- gaseous Mn(SiH3)(CO)5, name: pentacarbonyl(silyl)manganese: PBE0-D3(BJ)//ωB97X-D3(BJ) (remark: not checked against measurements; the double hybrid and the other functionals disagree) vertical IP 8.97 eV, adiabatic ionization energy 8.59 eV
- the reaction Mo(C6H6)2* → Mo(cyclo[CCHCHCHCHCH])(C6H6)* + H* on Mo/N-terminated β-Mo2N(001): harmonic transition-state theory on RPBE//rev-vdW-DF2 (remark: an adsorbate's ring lies on the surface, and has nearly left its metal) log10 of the reverse rate constant in s⁻¹ at 300 °C, per site at unit coverages -6.0
- Si₀.₅Ge₀.₅(100)-(2×1):H (one H bonded to each dimer atom), band of the Hf-N stretch of N bonded to two C and Hf (mixed with the rock of CH3 bonded to C; 2 modes per cell) at the reacting site after the step Si-H* + Hf(NEtMe)4 → Si-Hf(NEtMe)3* + HNEtMe, A_cell = 1.2 nm²: DFT-PBEsol (remark: one random arrangement of the alloy; the product may have lower forms) average length of the stretching bonds 2.006 angstrom
- sinoite (Si₂N₂O), Ni_Si center, charge +1, spin 5/2, about C1 symmetry, nucleus: N with 2 Si at 1.75 Å and 1 Ni at 1.85 Å, 1.85 Å from the atom with the most spin: hybrid DFT (HSE06) spin-up minus spin-down p occupation in the atom's PAW sphere 0.503 electrons
- α-cristobalite SiO₂ cut along the (101) plane and hydroxylated to 4.9 Q³ Si–OH groups per nm², etch step (*O)SiCl3 + HCl(g) + H2O(g) → *OH + H2O(g) + SiCl4(g) (HCl breaking the last Si-O back bond, with H2O as the proton's relay; once the site has reacted with 2 HCl), 1.63 nm² slab model: HSE06-D3(BJ)//r²SCAN+rVV10 with a ωB97M-V cluster correction (remark: not checked against measurements) relative energy of the separated products (separated reactants = 0) 0.66 eV, adsorbed product complex energy with respect to the isolated reactants -0.46 eV, energy required to desorb both gaseous products 1.13 eV
- diamond (C), (O_C–Mg_C) defect complex, charge +1, spin 3/2, about Cs symmetry, nucleus: C with 3 C at 1.50 to 1.51 Å and 1 Mg at 2.04 Å, 4.27 Å from the atom with the most spin: PBEsol on HSE06 geometries (remark: the ground state is unsure) carbon-13 contact hyperfine coupling 28.1 MHz, dipolar ¹³C hyperfine coupling constant T (A∥ = a_iso + 2T) 12.8 MHz, ∫(ρ↑ − ρ↓) dV over the atom's Voronoi cell 0.340 electrons
- m-ZrO₂, (Ga_Zr–Cl_O) defect complex, charge 0, on the O site with 3 Zr at 2.05 to 2.16 Å, atom: Zr with 6 O at 2.06 to 2.23 Å and 1 Cl at 2.49 Å, 2.5 Å from the defect: DFT (r2SCAN) ground-state Bader charge of Zr 2.60 e, Zr Bader charge variation ΔQ with respect to the perfect lattice -0.07 e
- intermediate of the gas-phase ligand exchange MoO2I2 + Al(N(CH3)2)3 → MoO2(N(CH3)2)I + Al(N(CH3)2)2I, on the singlet surface, new bonds made with the old ones still present: ωB97X-D3(BJ) r(Al–I) for the bond made in the reaction 2.62 angstrom, Mayer bond order (MBO) of the Al–I bond created during the reaction 0.62
- GaAs in F-43m, Ni on Ga's site at the perfect screw dislocation, Burgers vector 1/2⟨110⟩, line along ⟨110⟩, core structure: glide set, reconstructed with a double period, one defect per 16.0 Å of line: DFT (r2SCAN) (remark: not checked against measurements) (0/-1) transition level above the bulk valence band maximum for the defect at the dislocation core 0.34 eV, (-1/-2) transition level above the bulk valence band maximum for the defect at the dislocation core 0.74 eV, charge transition level ε(0/-1) in the bulk, relative to the VBM 0.29 eV
- gaseous NbF5(thf), name: pentafluoro(tetrahydrofuran)niobium: binary-encounter-Bethe (BEB) theory on G0W0 levels//ωB97X-D3(BJ) (remark: not checked against measurements) σ_ion (total, electron impact, 12 eV) 0.0216 Å², σ_ion (total, electron impact, 15 eV) 0.675 Å², σ_ion (total, electron impact, 20 eV) 4.43 Å², σ_ion (total, electron impact, 30 eV) 11.3 Å², σ_ion (total, electron impact, 50 eV) 18.1 Å², σ_ion (total, electron impact, 70 eV) 20.6 Å²
- SiH₃N(CH₃)₂(ads) → SiH₂N(CH₃)₂(ads) + H(ads) over Cl-precovered (7.2 per nm²) Ru/Si-terminated RuSi(110) of the CsCl type, lateral cell area: 0.97 nm²: harmonic transition-state theory on r²SCAN+rVV10//rev-vdW-DF2 (remark: the same calculation in rev-vdW-DF2 missed its lab check on clean surfaces' barriers; the surface itself rearranges; the layer rearranges into a higher form than its reference, and a lower one may exist; the barrier may be too high, as the path starts above the reactants' lowest state; may be too fast, as any rise to the separated fragments isn't counted) log10(k_1/s⁻¹), forward step, T = 200 °C 8.9, log10(k_1/s⁻¹), forward step, T = 300 °C 9.7, log10(k_1/s⁻¹), forward step, T = 400 °C 10.2
- a shorted capacitor of polar (Pca21) Hf0.5Zr0.5O2 (001) between W(001) electrodes, 8 cation planes thick, ordered alloy, bcc W strained to fit the film, abrupt single-domain model, polarization counted from cubic fluorite: r²SCAN+rVV10 (remark: this method missed its lab check; the electrode is strained by up to 5.2%; includes any change in the interface's bonding) electron barrier with polarization pointing away from the electrode minus that with it pointing toward the electrode -0.30 eV, λ_eff of the electrode/film interface -0.023 angstrom
- SiCl adsorbed on (112)-oriented, Si-terminated tetragonal WSi₂ after prior adsorption of 14.5 O atoms/nm², lateral cell area: 1.24 nm²: r²SCAN+rVV10//rev-vdW-DF2 (remark: the same calculation in rev-vdW-DF2 missed its lab check on clean surfaces; the surface itself rearranges; the layer rearranges into a higher form than its reference, and a lower one may exist; the layer has a lower arrangement that the search missed; may include a further rebuilding of the surface) E_f [SiH₄(g)/HCl(g)/H₂(g) reference] -0.72 eV, coverage-induced change in adsorption energy from the clean surface (positive if weaker) 0.44 eV
- TaSi₂ in No. 180, Y_Si center, rich limits from the elemental reference phases or the onset of spontaneous vacancy formation, neglecting secondary compound phases: optB86b-vdW on r²SCAN geometries (remark: not checked against measurements) dissolution energy of Y from bulk Y (Ta-rich) 2.13 eV, dissolution energy of Y from bulk Y (Si-rich) 2.81 eV
- amorphous In-Zn oxide (In:Zn = 1:5), Zn atom (bonded to 4 O; 3.21 Å from the defect) at an O vacancy holding one H (charge -1; as H on metal; the missing O was bonded to 4 Zn; nearest metals Zn at 1.7 Å, Zn at 1.8 Å, Zn at 1.9 Å, Zn at 2.1 Å and Zn at 3.2 Å): DFT (r2SCAN) (remark: not checked against measurements; a learned potential made the glass; it may ionize in a larger cell; metals trap two of the electrons, and in HSE06 such forms are almost never as stable as charge +1; without the cell's charged background, about 0.2 eV higher per unit of positive charge; with the core hole its sign may differ) initial-state Zn 1s core-level shift (CLS) from the mean Zn binding energy in the defect-free film 0.10 eV, ΔE_B(Zn 1s, initial state) with respect to the same site in the defect-free cell -0.02 eV
- R3m InGaZnO₄ with Nb substituted for 6.25% of the In atoms (7.7×10²⁰ cm⁻³), Ga/Zn layer-ordered crystal, charge-neutral dopants repeated periodically, cell at the pristine-host r2SCAN lattice, dopant site 3m, spin-orbit omitted: LAK on r²SCAN geometries (remark: the same calculation in HSE06 missed its lab check; another form is close in energy, and other methods may prefer it) E_F relative to the VB edge 2.963 eV, increase in the optical absorption threshold energy 0.993 eV, electron Drude effective mass 0.407 mₑ, unscreened Drude plasma energy 1.61 eV